compound, functional, calculated electronic band gap [eV], expt.
marcasite-type RuAs2, DD-RSH-CAM with spin-orbit coupling, 0.78, "optical gap = 0.8 eV (300 K, direct, approximate)"